Computed values

| crystal | system | method | remark | result |
|---|---|---|---|---|
| gas-phase reaction WEt6 → WHEt5 + C2H4 | - | ωB97M-V//PBE0-D3(BJ) | not checked against measurements | reaction enthalpy at 298 K 66.5 kJ mol⁻¹; Gibbs free energy change of the reaction at 298 K and 1 bar 13 kJ mol⁻¹; Gibbs free energy change of the reaction at 500 K and 1 bar -23 kJ mol⁻¹; Gibbs free energy change of the reaction at 700 K and 1 bar -57 kJ mol⁻¹ |
| gas-phase reaction MoF6 + cyclo[NHSiH2NHSiH2] → Mo(NHSiH2NHSiH2F)F5 | second reactant: a molecular model of a silazane ring of two Si; surface modeled: silicon nitride | PW6B95-D3(BJ)//ωB97X-D3(BJ) | not checked against measurements; a structure keeps a stray imaginary mode | enthalpy of reaction at 298 K -159.6 kJ mol⁻¹ |
| gas-phase reaction of PtCl2(CO) with H2 giving the oxidative-addition product PtH2Cl2(CO) | - | r²SCAN-D4//ωB97X-D3(BJ) | the same calculation in ωB97M-V missed its lab check on transition metals' reaction enthalpies; a species has a lower, rearranged form | enthalpy of reaction at 298 K -5.6 kJ mol⁻¹ |
| gas-phase reaction Si(CH3)3(OC(CH3)(CHC(CH3)(O))) → Si(CH2)(CH3)(OC(CH3)(CHC(CH3)(O))) + CH4 | - | rev-vdW-DF2//PBE0-D3(BJ) | not checked against measurements | reaction enthalpy at 298 K 101.0 kJ mol⁻¹ |
| gas-phase reaction cyclo[C(CH2CH3)(SiH3)CHCHCHCH] → cyclo[CH(CH2CH3)CHCHCHCH] + SiH2 | - | r²SCAN-D4//PBE0-D3(BJ) | not checked against measurements | reaction enthalpy at 298 K 265.6 kJ mol⁻¹ |
| the gas-phase oxidative addition Rh(C2H4)2(acac) + H2O → RhH(C2H4)2(acac)(OH) | acac: acetylacetonate | r²SCAN-D4//ωB97X-D3(BJ) | the same calculation in ωB97M-V missed its lab check on transition metals' reaction enthalpies | enthalpy of reaction at 298 K 94.6 kJ mol⁻¹ |
| the gas-phase abstraction Cu(iPr-amd) + H → Cu(CH3CH(CH2)NC(CH3)NCH(CH3)CH3) + H2 | iPr-amd: N,N'-diisopropylacetamidinate | PBE0-D3(BJ)//ωB97X-D3(BJ) | the same calculation in ωB97M-V missed its lab check on transition metals' reaction enthalpies | enthalpy of reaction at 298 K -40.1 kJ mol⁻¹ |
| gas-phase reaction MoO2Br2 + Si(NH2)4 → MoO(OSi(NH2)3)(NH2)Br2 | second reactant: a molecular model of an amino group; surface modeled: silicon nitride | ωB97M-V//ωB97X-D3(BJ) (ωB97X-V for some structures) | not checked against measurements; the new group bends back onto the metal, which a surface may not allow | enthalpy of reaction at 298 K -67.4 kJ mol⁻¹; reaction free energy ΔG at 100 °C and 1 bar -2.6 kJ mol⁻¹; reaction free energy ΔG at 200 °C and 1 bar 15.5 kJ mol⁻¹; reaction free energy ΔG at 300 °C and 1 bar 33.5 kJ mol⁻¹; reaction free energy ΔG at 400 °C and 1 bar 51.4 kJ mol⁻¹ |
| the gas-phase reaction CoF2 → CoF + F | - | CCSD(T)//PBE0-D3(BJ) | the program warned about an electronic state; a large T1 diagnostic | reaction enthalpy at 298 K 533.8 kJ mol⁻¹ |
| the gas-phase protolysis NbBr5 + N2H4 → Nb(NH2NH)Br4 + HBr | - | r²SCAN-D4//ωB97X-D3(BJ) | the same calculation in ωB97M-V missed its lab check on transition metals' reaction enthalpies | enthalpy of reaction at 298 K -36.3 kJ mol⁻¹ |
| the gas-phase reaction Al(EtCp)Cl2 → Al(EtCp)Cl + Cl | - | r²SCAN-D4//PBE0-D3(BJ) | not checked against measurements | reaction enthalpy at 298 K 465.9 kJ mol⁻¹ |
| gas-phase reaction MoO2Br2 + HOSiH2OSiH2OH → MoO(OSiH2OSiH2OH)(OH)Br2 | second reactant: a molecular model of a pair of neighbouring silanols; surface modeled: silica | PW6B95-D3(BJ)//ωB97X-D3(BJ) | not checked against measurements; the new group bends back onto the metal, which a surface may not allow | enthalpy of reaction at 298 K -54.0 kJ mol⁻¹ |
| gas-phase reaction Al(iPr-amd)(CH3)2 → Al(CH3CH(CH3)NC(CH2)NCH(CH3)CH3)(CH3) + CH4 | iPr-amd: N,N'-diisopropylacetamidinate | PBE0-D3(BJ) | not checked against measurements | reaction enthalpy at 298 K 143.8 kJ mol⁻¹; reaction entropy at 298 K and 1 bar 128 J/(mol K) |
| the gas-phase reaction SnH3(NHMe) → SnH4 + HN=CH2 | - | ωB97M-V//PBE0-D3(BJ) | not checked against measurements | reaction enthalpy at 298 K 90.5 kJ mol⁻¹; Gibbs free energy change of the reaction at 298 K and 1 bar 53 kJ mol⁻¹; Gibbs free energy change of the reaction at 500 K and 1 bar 27 kJ mol⁻¹; Gibbs free energy change of the reaction at 700 K and 1 bar 2 kJ mol⁻¹ |
| gas-phase reaction Hf(CH3)2Cp2 + Si(OH)(CH3)(OSiH3)2 → Hf(OSi(CH3)(OSiH3)2)(CH3)2Cp + CpH | second reactant: a molecular model of a silanol beside a methyl; surface modeled: a low-k organosilicate | ωB97M-V//ωB97X-D3(BJ) | not checked against measurements | enthalpy of reaction at 298 K -16.2 kJ mol⁻¹; reaction free energy ΔG at 100 °C and 1 bar -15.1 kJ mol⁻¹; reaction free energy ΔG at 200 °C and 1 bar -13.8 kJ mol⁻¹; reaction free energy ΔG at 300 °C and 1 bar -12.3 kJ mol⁻¹; reaction free energy ΔG at 400 °C and 1 bar -10.6 kJ mol⁻¹ |
| gas-phase reaction ZnH(OiPr) → Zn + iPrOH | - | r²SCAN-D4//PBE0-D3(BJ) | not checked against measurements | reaction enthalpy at 298 K 49.0 kJ mol⁻¹ |
| gas-phase ligand-exchange reaction MoCl5 + Zn(C2H5)2 → Mo(C2H5)Cl4 + Zn(C2H5)Cl | - | CCSD(T)//ωB97X-D3(BJ) | not checked against measurements | enthalpy of reaction at 298 K -105.2 kJ mol⁻¹ |
| gas-phase reaction Al(vinyl)Cl2 → AlHCl2 + C2H2 | - | PBE0-D3(BJ) | not checked against measurements | reaction enthalpy at 298 K 208.4 kJ mol⁻¹; reaction entropy at 298 K and 1 bar 135 J/(mol K) |
| gas-phase ligand-exchange reaction WCl6 + SiH2I2 → WCl5I + SiH2ClI | - | ωB97M-V//ωB97X-D3(BJ) | not checked against measurements | enthalpy of reaction at 298 K 0.2 kJ mol⁻¹; reaction free energy ΔG at 100 °C and 1 bar -7.5 kJ mol⁻¹; reaction free energy ΔG at 200 °C and 1 bar -9.4 kJ mol⁻¹; reaction free energy ΔG at 300 °C and 1 bar -11.3 kJ mol⁻¹; reaction free energy ΔG at 400 °C and 1 bar -13.1 kJ mol⁻¹ |
| gas-phase reaction TiH4 + HF → TiH3F + H2 | - | ωB97M-V//PBE0-D3(BJ) | not checked against measurements | reaction enthalpy at 298 K -233.6 kJ mol⁻¹; Gibbs free energy change of the reaction at 298 K and 1 bar -231 kJ mol⁻¹; Gibbs free energy change of the reaction at 500 K and 1 bar -229 kJ mol⁻¹; Gibbs free energy change of the reaction at 700 K and 1 bar -228 kJ mol⁻¹ |
| gas-phase reaction Mo(N(CH3)2)4 + SiH3OH → Mo(N(CH3)2)3(OSiH3) + HN(CH3)2 | second reactant: a molecular model of a lone silanol, in its smallest model; surface modeled: silica | PW6B95-D3(BJ)//ωB97X-D3(BJ) | not checked against measurements | enthalpy of reaction at 298 K -31.0 kJ mol⁻¹ |
| the gas-phase reaction Al(N(CH3)2)2(hfac) → Al(N(CH3)2)(hfac) + N(CH3)2 | hfac: hexafluoroacetylacetonate | ωB97M(2)//PBE0-D3(BJ) | not checked against measurements | reaction enthalpy at 298 K 297.7 kJ mol⁻¹ |
| gas-phase reaction SiH2(NMe2)2 → Si(NMe2)2 + H2 | - | ωB97M-V//PBE0-D3(BJ) | - | reaction enthalpy at 298 K 131.7 kJ mol⁻¹; Gibbs free energy change of the reaction at 298 K and 1 bar 98 kJ mol⁻¹; Gibbs free energy change of the reaction at 500 K and 1 bar 74 kJ mol⁻¹; Gibbs free energy change of the reaction at 700 K and 1 bar 48 kJ mol⁻¹ |
| gas-phase reaction WOCl4 + H2O → WOCl3(OH) + HCl | - | r²SCAN-D4//PBE0-D3(BJ) | not checked against measurements | reaction enthalpy at 298 K 0.4 kJ mol⁻¹ |